Calculations on the nitrogen-nitrogen pair (NO–NO) in monoclinic hafnium oxide (charge +2, spin 1, on the O site with 3 Hf at a mean 2.08 Å and the O site with 3 Hf at a mean 2.08 Å, about C1 symmetry) with HSE06 (remark: such values missed their lab check; not corrected for spin contamination; values under 150 MHz may be the supercell's) yield a zero-field splitting D (spin-spin part only) of 18472 MHz and a size of the zero-field splitting E (spin-spin part only) of 83 MHz.

With r2SCAN, we obtain for a single H trapped at an O vacancy in amorphous Ga–Zn–O with an Ga:Zn cation ratio of 2:1 (q = 0, d(H–Ga) = 1.65 Å, 1.79 Å, d_min(H···O) = 2.47 Å) (remark: a learned potential made the glass) a Bader charge of H of -0.47 e.

With a collision-limit estimate on ωB97M(2)//PBE0-D3(BJ), we obtain for the gas-phase reaction VCl3(SH) → VCl3 + SH (remark: not checked against measurements) a log10 of an upper bound on the high-pressure rate constant in s⁻¹ (200 °C) of -9.9, a log10 of an upper bound on the high-pressure rate constant in s⁻¹ (300 °C) of -5.2 and a log10 of an upper bound on the high-pressure rate constant in s⁻¹ (400 °C) of -1.9.

Calculations on the gas-phase dissociative electron attachment e⁻ + ZrCl2(NH2)2 → ZrCl(NH2)2⁻ + Cl with ωB97M-V//ωB97X-D3(BJ) (remark: not checked against measurements) yield a thermochemical threshold energy at 0 K of 4.63 eV.

Calculations on an In atom (neighbours O at 2.12, 2.13, 2.14, 2.17 and 2.20 Å; nearest metal In at 3.23 Å; 3.73 Å from the defect) at an O vacancy (charge +1; the missing O was bonded to 2 Ga and 1 Zn; nearest metals Ga at 1.8 Å, Zn at 2.1 Å, Ga at 2.5 Å, In at 3.4 Å and In at 3.7 Å) in amorphous InGaZnO4 with a low mass density of 5.24 g cm⁻³ with r2SCAN (remark: a learned potential made the glass; this form is never the stable one in HSE06) yield a net s spin on the atom (in its PAW sphere) of 0.002 electrons, a net p spin on the atom (in its PAW sphere) of 0.000 electrons and a net d spin on the atom (in its PAW sphere) of 0.000 electrons.

With LAK on r²SCAN geometries, we obtain for an O atom (bonded to 2 In and 1 Zn; 3.25 Å from the defect) at interstitial H (charge -1; as H on metal; nearest metals Ga at 1.6 Å, Zn at 2.0 Å, In at 2.7 Å, Zn at 3.0 Å and Zn at 3.3 Å) in a-InGaZnO (In:Ga:Zn = 4:2:3) (remark: such values missed their lab check; a learned potential made the glass; usually not the lowest form at this charge) a quadrupole coupling C_Q of ¹⁷O of -5.24 MHz.

Calculations on antipolar orthorhombic (Pbca) Hf0.5Zr0.5O2 with Ge on 18.8% of the cation sites (stress-free, one quasi-random Hf13Zr13Ge6O64 cell) with LDA (remark: not checked against measurements) yield a shortest edge of the pseudocubic cell of 4.944 Å, a middle edge of the pseudocubic cell of 5.004 Å and a longest edge of the pseudocubic cell of 5.111 Å.

Calculations on the antipolar Pbca phase of ZrO2 with La and Nb substituted on 12.5% and 12.5% of the cation sites, respectively (unstressed, disorder represented by a single Zr24La4Nb4O64 quasirandom cell) with LDA (remark: not checked against measurements) yield a shortest edge of the pseudocubic cell of 5.050 Å, a middle edge of the pseudocubic cell of 5.088 Å and a longest edge of the pseudocubic cell of 5.241 Å.

Calculations on the dissociation of SiHBr* into SiH* and Br* on Si-terminated hexagonal MoSi2(10-11) with harmonic transition-state theory on RPBE//rev-vdW-DF2 (remark: the surface itself rearranges) yield a log10 of the backward rate constant in s⁻¹ (300 °C, per site at unit coverages) of 5.5.

Calculations on a Zn atom (bonded to 4 O at 1.91 to 2.02 Å) (the 3rd highest in coupling of 3 such) in amorphous GaZnO_x (Ga/Zn = 1/5) (melt-quench model no. 1, without defects) with HSE06 on r²SCAN geometries (remark: such values missed their lab check; a learned potential made the glass) yield a quadrupole coupling C_Q of ⁶⁷Zn of -20.7 MHz.

Calculations on the RuH + PF3 dissociation channel of the isolated RuH(PF3) molecule with r²SCAN-D4//ωB97X-D3(BJ) (remark: not checked against measurements) yield a bond dissociation energy at 0 K of 2.26 eV.

With ωB97M-V//ωB97X-D3(BJ), we obtain for e + GeOI2 → O + GeI2+ + 2e (dissociative ionization, gas phase) (remark: not checked against measurements) a thermochemical threshold energy at 0 K of 12.38 eV.